Computed values

CaPt₅Sb₂ (space group Immm, no. 71)
functional: r²SCAN
abs. cross section per particle volume (small sphere in water, 400–700 nm): 21 μm²/μm³
abs. cross section per particle volume (small sphere in water, 700–1350 nm): 5.6 μm²/μm³